[harmonic transition-state theory on optB88-vdW//rev-vdW-DF2] the reaction Al(CH3CH(CH2)CH3)3* → Al(CH3CH(CH2)CH3)2* + CH3CH(CH2)CH3* on Al-terminated θ-CuAl2(001) precovered with 21.9 Cu per nm², 1.83 nm² cell (remark: the same calculation in rev-vdW-DF2 missed its lab check on clean surfaces' barriers; the layer has a lower arrangement that the search missed; the layer is metastable; may be too fast, as any rise to the separated fragments isn't counted): log10(k_1/s⁻¹), forward step, T = 200 °C = 10.5, log10(k_1/s⁻¹), forward step, T = 300 °C = 10.9, log10(k_1/s⁻¹), forward step, T = 400 °C = 11.3, log10 of the reaction probability per incident gas molecule at 300 °C = 0.0
[harmonic transition-state theory on rev-vdW-DF2] the reaction MoO(Cp)* → Mo(Cp)* + O* on Mo(111) (remark: this method missed its lab check on barriers): log10(k_1/s⁻¹), forward step, T = 200 °C = 5.7, log10(k_1/s⁻¹), forward step, T = 300 °C = 7.1, log10(k_1/s⁻¹), forward step, T = 400 °C = 8.0, log10 of the backward rate constant in site⁻¹ s⁻¹ at 300 °C and unit coverages = 4.7
[harmonic transition-state theory on optB88-vdW//rev-vdW-DF2] reaction Ru(C2H5)Cp(CO)2* + H* → RuCp(CO)2* + C2H6* on Ru(0001) precovered with 10.1 H per nm², 1.59 nm² cell (remark: the same calculation in rev-vdW-DF2 missed its lab check on clean surfaces' barriers; the barrier may be too high, as the path starts above the reactants' lowest state; the search may have missed a lower arrangement of the layer; may be too fast, as any rise to the separated fragments isn't counted): base-10 logarithm of the per-site forward rate constant in s⁻¹ at 200 °C and unit coverages = 1.1, base-10 logarithm of the per-site forward rate constant in s⁻¹ at 300 °C and unit coverages = 3.2, base-10 logarithm of the per-site forward rate constant in s⁻¹ at 400 °C and unit coverages = 4.7
[harmonic transition-state theory on optB88-vdW//rev-vdW-DF2] elementary step CH3C(O)CHCHCHCH* + * → CH3C(O)CHCHCHC* + H* on Rh(211) (remark: the same calculation in rev-vdW-DF2 missed its lab check on barriers): log10(k_1/s⁻¹), forward step, T = 200 °C = 10.2, log10(k_1/s⁻¹), forward step, T = 300 °C = 10.7, log10(k_1/s⁻¹), forward step, T = 400 °C = 11.1, log10 of the backward rate constant in site⁻¹ s⁻¹ at 300 °C and unit coverages = 4.5
[harmonic transition-state theory on optB88-vdW//rev-vdW-DF2] the reaction CH3CH2O* → CH3CHO* + H* on Ir(111) (remark: the same calculation in rev-vdW-DF2 missed its lab check on barriers): log10(k_1/s⁻¹), forward step, T = 200 °C = 12.0, log10(k_1/s⁻¹), forward step, T = 300 °C = 12.2, log10(k_1/s⁻¹), forward step, T = 400 °C = 12.3, log10 of the backward rate constant in site⁻¹ s⁻¹ at 300 °C and unit coverages = 9.1
[harmonic transition-state theory on RPBE//rev-vdW-DF2] elementary step HCOO* + * → CO2* + H* on Cu(111): log10(k_1/s⁻¹), forward step, T = 200 °C = 4.9, log10(k_1/s⁻¹), forward step, T = 300 °C = 6.4, log10(k_1/s⁻¹), forward step, T = 400 °C = 7.6, log10 of the backward rate constant in site⁻¹ s⁻¹ at 300 °C and unit coverages = 2.2
[harmonic transition-state theory on optB88-vdW//rev-vdW-DF2] the reaction Al(CH3CH(CH2)CH3)2(Me-amd)* → Al(CH3CH(CH2)CH3)(Me-amd)* + CH3CH(CH2)CH3* on Al/Sc-terminated Al3Sc(111), Me-amd: N,N'-dimethylacetamidinate (remark: the same calculation in rev-vdW-DF2 missed its lab check on barriers): log10(k_1/s⁻¹), forward step, T = 200 °C = 5.2, log10(k_1/s⁻¹), forward step, T = 300 °C = 6.4, log10(k_1/s⁻¹), forward step, T = 400 °C = 7.3, log10 of the backward rate constant in site⁻¹ s⁻¹ at 300 °C and unit coverages = 2.2, log10 of the reaction probability per incident gas molecule at 300 °C = -0.4
[harmonic transition-state theory on rev-vdW-DF2] surface dissociation step CH3CCCCH2* + * → CH2CCCCH2* + H* on Co/Si-terminated CoSi2(110) (remark: this method missed its lab check on barriers): log10(k_1/s⁻¹), forward step, T = 200 °C = 6.2, log10(k_1/s⁻¹), forward step, T = 300 °C = 7.3, log10(k_1/s⁻¹), forward step, T = 400 °C = 8.1, log10 of the backward rate constant in site⁻¹ s⁻¹ at 300 °C and unit coverages = 10.0
[harmonic transition-state theory on RPBE//rev-vdW-DF2] ring scission of cyclo[CCCHCHCH]* giving the open chain CHCHCHCC* on Al-terminated RuAl(100): log10(k_1/s⁻¹), forward step, T = 200 °C = -5.1, log10(k_1/s⁻¹), forward step, T = 300 °C = -1.8, log10(k_1/s⁻¹), forward step, T = 400 °C = 0.5, log₁₀ of the backward rate constant k_b (s⁻¹) at 300 °C = 9.4
[harmonic transition-state theory on RPBE//rev-vdW-DF2] surface reaction AlI3* + NiCl2* ⟶ AlClI3* + NiCl* on the Al/Ni-terminated NiAl(110) slab (remark: close to its periodic image, so may depend on the cell's size; only an estimate, as no saddle converged; further bonds break past the saddle): base-10 logarithm of the per-site forward rate constant in s⁻¹ at 200 °C and unit coverages = 3.1, base-10 logarithm of the per-site forward rate constant in s⁻¹ at 300 °C and unit coverages = 4.7, base-10 logarithm of the per-site forward rate constant in s⁻¹ at 400 °C and unit coverages = 5.8
[harmonic transition-state theory on optB88-vdW//rev-vdW-DF2] dissociation of adsorbed PF3 into PF2* and F* on Si-terminated Mo3Si(110) (remark: the same calculation in rev-vdW-DF2 missed its lab check on barriers): log10(k_1/s⁻¹), forward step, T = 200 °C = 3.7, log10(k_1/s⁻¹), forward step, T = 300 °C = 5.2, log10(k_1/s⁻¹), forward step, T = 400 °C = 6.3, log10 of the backward rate constant in site⁻¹ s⁻¹ at 300 °C and unit coverages = 3.6, log10 of the reaction probability per incident gas molecule at 300 °C = -0.1
[harmonic transition-state theory on optB88-vdW//rev-vdW-DF2] Cl loss from SiBr2Cl* to give SiBr2* and Cl* on the Si-terminated (10-11) facet of hexagonal-phase MoSi2 (remark: the same calculation in rev-vdW-DF2 missed its lab check on barriers; the surface itself rearranges): log10(k_1/s⁻¹), forward step, T = 200 °C = 9.4, log10(k_1/s⁻¹), forward step, T = 300 °C = 10.0, log10(k_1/s⁻¹), forward step, T = 400 °C = 10.4, log10 of the backward rate constant in site⁻¹ s⁻¹ at 300 °C and unit coverages = 3.0
[harmonic transition-state theory on RPBE//rev-vdW-DF2] surface reaction Al(CH3)3Cl* → Al(CH3)3* + Cl* on the Al-terminated γ-TiAl(110) surface (remark: only an estimate, as no saddle converged): log10(k_1/s⁻¹), forward step, T = 200 °C = 7.4, log10(k_1/s⁻¹), forward step, T = 300 °C = 8.3, log10(k_1/s⁻¹), forward step, T = 400 °C = 9.0, log10 of the backward rate constant in site⁻¹ s⁻¹ at 300 °C and unit coverages = 8.9
[harmonic transition-state theory on r2SCAN+rVV10//rev-vdW-DF2] bond scission in Ta(NH)Cl3* to give TaCl3* and NH* on the N-terminated ε-TaN(10-11) slab (remark: the same calculation in rev-vdW-DF2 missed its lab check on barriers; the saddle has no imaginary mode on a rigid slab; the barrier may be too low, as DFT didn't follow the whole path): log10(k_1/s⁻¹), forward step, T = 200 °C = 5.4, log10(k_1/s⁻¹), forward step, T = 300 °C = 6.7, log10(k_1/s⁻¹), forward step, T = 400 °C = 7.6, log10 of the backward rate constant in site⁻¹ s⁻¹ at 300 °C and unit coverages = 5.8
[harmonic transition-state theory on RPBE//rev-vdW-DF2] SiF3N(CH3)2* → N(CH3)2* + SiF3* on Si-terminated NbSi2(10-12) (remark: DFT didn't follow the whole path; the reactant is unbound in this method, so this means little): log10(k_1/s⁻¹), forward step, T = 200 °C = 2.9, log10(k_1/s⁻¹), forward step, T = 300 °C = 4.4, log10(k_1/s⁻¹), forward step, T = 400 °C = 5.4
[harmonic transition-state theory on rev-vdW-DF2] Al(CH2CHCH2)Cl2* → AlCl2* + CH2CHCH2* on Al/Rh-terminated RhAl(110) (remark: this method missed its lab check on barriers): log10(k_1/s⁻¹), forward step, T = 200 °C = 9.8, log10(k_1/s⁻¹), forward step, T = 300 °C = 10.3, log10(k_1/s⁻¹), forward step, T = 400 °C = 10.7, log10 of the backward rate constant in site⁻¹ s⁻¹ at 300 °C and unit coverages = 6.7, log10 of the reaction probability per incident gas molecule at 300 °C = 0.0
[harmonic transition-state theory on optB88-vdW//rev-vdW-DF2] CH2NH2(ads) → CH2(ads) + NH2(ads) on IrSi(011) with Si termination, axes b < a < c (remark: the same calculation in rev-vdW-DF2 missed its lab check on barriers): log10(k_1/s⁻¹), forward step, T = 200 °C = 7.3, log10(k_1/s⁻¹), forward step, T = 300 °C = 8.4, log10(k_1/s⁻¹), forward step, T = 400 °C = 9.2, log10 of the backward rate constant in site⁻¹ s⁻¹ at 300 °C and unit coverages = 2.7
[harmonic transition-state theory on RPBE//rev-vdW-DF2] the reaction SiHN(C(CH3)(NCH(CH3)2))(CH(CH3)2)* → iPr-amd* + SiH* on Ni-terminated δ-Ni2Si(100) (axes b < a < c), iPr-amd: N,N'-diisopropylacetamidinate: log10(k_1/s⁻¹), forward step, T = 200 °C = 1.8, log10(k_1/s⁻¹), forward step, T = 300 °C = 3.7, log10(k_1/s⁻¹), forward step, T = 400 °C = 5.1, log10 of the backward rate constant in site⁻¹ s⁻¹ at 300 °C and unit coverages = 4.2
[harmonic transition-state theory on RPBE//rev-vdW-DF2] the reaction SiClF3* → SiF3* + Cl* on Si-terminated C54-TiSi2(111) (remark: the reactant is unbound in this method, so this means little): log10(k_1/s⁻¹), forward step, T = 200 °C = 2.1, log10(k_1/s⁻¹), forward step, T = 300 °C = 3.9, log10(k_1/s⁻¹), forward step, T = 400 °C = 5.1